lanthanum rhodium tin germanide LaRh₂SnGe (space group P4/nmm, tetragonal)
functional: DFT-r2SCAN
color coordinate L*: 75
CIE 1976 a* coordinate: 4
b* coordinate in CIELAB colour space: 5
chroma in the CIE L*a*b* colour space: 6

C15H30O4 (space group P1)
functional: r2SCAN+rVV10
volume per atom: 7.2 Å3/atom